{"formula": "CH3CNC(CH3)NC(CH2)CH2 on Ni-terminated δ-Ni2Si(100), axes b < a < c", "xc": "rev-vdW-DF2", "remark": "this method missed its lab check", "ΔE_f (vs. CH4(g), NH3(g), H2(g)) [eV]": 7.09}
{"formula": "the reaction CH3OH* → CH2OH* + H* on Mo(111)", "xc": "RPBE//rev-vdW-DF2", "remark": "not checked against measurements", "reaction energy relative to isolated adsorbed species, without coadsorbate interactions [eV]": -0.07}
{"formula": "added Ru atom in a-In2O3", "case": "charge +4, mean over cells' lowest sites", "xc": "r2SCAN", "remark": "this method missed its lab check; a learned potential made the glass; charge or spin leaves the guest in some cells; an electronic state is unsure", "NN distance around Ru [angstrom]": 1.89}
{"formula": "the gas-phase dissociative ionization e⁻ + AlF2Br → AlFBr⁺ + F + 2 e⁻", "xc": "ωB97M-V//ωB97X-D3(BJ)", "remark": "not checked against measurements", "thermochemical threshold at 0 K [eV]": 14.54}
{"formula": "gaseous BCl(AsH3)⁺", "case": "doublet, cation of: (arsine)chloroboron", "xc": "ωB97X-D3(BJ)", "zero-point energy [eV]": 0.795, "harmonic frequency of the softest vibrational mode [cm-1]": 84, "harmonic wavenumber of the highest-frequency mode [cm-1]": 2412}
{"formula": "monoclinic hafnium dioxide", "sg": "P2_1/c, no. 14", "case": "substitutional Si on the Hf site, net spin 0 μB at charge 0 and 1 μB at charge -1, in a metastable form at charge 0", "xc": "r2SCAN", "remark": "one vibration describes it poorly; from an extrapolated curve; such barriers missed their lab check, and real ones can be far lower", "classical thermal barrier for electron capture from the 1D configuration-coordinate model, starting charge state 0 [eV]": 0.44, "activation barrier for capture of an electron at charge 0, Marcus model [eV]": 0.22}
{"formula": "Ir(111), with a quarter layer of O in fcc hollows (2×2)", "case": "Hf atom (bonded to 3 N and 5 C, and to O of the surface) of intact adsorbed HfCp(NMe2)3, coverage 0.98 per nm²", "xc": "r²SCAN+rVV10", "minimum Hf–N bond length [angstrom]": 2.09, "largest bond length d(Hf–N) [angstrom]": 2.18, "minimum Hf–C bond length [angstrom]": 2.49, "largest bond length d(Hf–C) [angstrom]": 2.54, "Hf–O(surf) bond length [angstrom]": 2.25, "Δz above the uppermost heavy atom of the adsorbate-free surface [angstrom]": 2.5}
{"formula": "gas-phase dissociation SiCl3(OtBu) → SiCl2(OtBu) + Cl", "xc": "ωB97M-V//ωB97X-D3(BJ)", "remark": "not checked against measurements", "BDE at 0 K [eV]": 4.89}
{"formula": "Si2N2O (disilicon dinitride oxide)", "sg": "Cmc2_1, no. 36", "case": "complex formed by substitutional F on the O site and a N monovacancy, charge -1, spin 1/2, about C1 symmetry, nucleus: Si with 1 O at 1.66 Å, 2 N at 1.78 to 1.81 Å and 1 Si at 2.52 Å, 3.01 Å from the atom with the most spin", "xc": "HSE06", "remark": "the isotropic part lacks core polarization", "isotropic hyperfine interaction with the ²⁹Si nucleus [MHz]": 27.0, "anisotropic part b of the silicon-29 hyperfine interaction (where A∥ = a + 2b) [MHz]": -9.54}
{"formula": "the reaction Ti(CH3)Br3* → TiBr3* + CH3* on Al-terminated Al3Ti(110)", "xc": "harmonic transition-state theory on optB88-vdW//rev-vdW-DF2", "remark": "the same calculation in rev-vdW-DF2 missed its lab check on barriers; the program warned about an electronic state; a stray imaginary mode, so a lower structure may lie near; no saddle was found on the path", "log10 of the reverse rate coefficient in s⁻¹ per surface site at 300 °C, for unit coverages of the reacting species": 10.4}
{"formula": "porous organosilica glass (SiCOH) with Me/Si = 2/3 (simulation cell: Si27C18O45H54)", "case": "one H2O molecule, at one cell's bottleneck, centred 1.65 Å from the nearest atom of the undisturbed glass, closest contact H to H 2.36 Å, at the transition state", "xc": "r²SCAN+rVV10", "remark": "the glass is a bond-switching model; a lower path may be missing", "ω_harm of the guest (7th highest mode, fixed host) [cm-1]": 130, "ω_harm of the guest (8th highest mode, fixed host) [cm-1]": 60}
{"formula": "NMe3 adsorbed on bare Ge(100), with buckled dimers (p(2×2))", "case": "coverage 0.78 per nm², intact", "xc": "RPBE-D3//r²SCAN+rVV10", "remark": "the same calculation in r2SCAN+rVV10 missed its lab check", "energy of adsorption, negative when adsorption is favorable [eV]": -1.09}
{"formula": "amorphous Si3N4 with 4.3 NH2 and 4.3 NH per nm²", "case": "etch step (*N)2SiF2 + HF(g) → (*N)SiF3 + *NH (HF breaking the Si-N back bond, with a neighbouring group of the surface as the proton's relay; once the site has reacted with 1 HF; the site also has a dative bond to *NH), at the Si that starts bonded to F at 1.64, F at 1.68, N at 1.86, N at 1.96 and N at 1.97 Å, whose 1.86 Å bond breaks, 1.16 nm² cell", "xc": "rev-vdW-DF2//r²SCAN+rVV10", "remark": "r2SCAN+rVV10 missed its lab check on barriers; its edge-sharing tetrahedra may be unusually reactive; one patch of a glass that a learned potential made; one site of one small amorphous model; the surface is metastable, as it has a lower form", "intrinsic activation barrier (referenced to the adsorbed reactants) [eV]": 1.27, "TS energy relative to isolated reactants [eV]": 0.36}
{"formula": "SiC (carborundum)", "sg": "F-43m, no. 216", "case": "intrinsic SF on (111), with 10×10²⁰ free electrons per cm³", "xc": "r2SCAN", "remark": "not checked against measurements", "fault energy per unit area [mJ/m²]": 79.2}
{"formula": "reaction 1/2 [RhCl(PF3)2]2(g) + 1/2 Zn(C2H5)2(g) → Rh(s) + 1/2 ZnCl2(g) + 2 PF3(g) + 1/2 C2H4(g) + 1/2 C2H6(g)", "xc": "RPBE//rev-vdW-DF2", "remark": "this method missed its lab check, putting depositions too far uphill", "ZPE-uncorrected reaction energy (electronic energies only) [eV]": 0.12, "Gibbs reaction energy at 200 °C, all gases at 1 bar each [eV]": -1.86, "Gibbs reaction energy at 300 °C, all gases at 1 bar each [eV]": -2.23, "Gibbs reaction energy at 400 °C, all gases at 1 bar each [eV]": -2.59}
{"formula": "the aqueous oxidation of the Si-Ge bond of Si(GeH3)(OH)2-GeH3 (a cluster model of SiGe) by HOCl", "case": "3 further explicit waters, etchant at 1 mol/L, multistep oxidation", "xc": "r²SCAN-D4/SMD//B3LYP-D4", "remark": "this method missed its lab check; in ωB97M-V/SMD it lies below a neighboring minimum, so is no barrier from that side", "ΔG_TS1 referenced to the separate reactants (Si–O bond making and H transfer, T = 25 °C) [kJ mol⁻¹]": 53.6}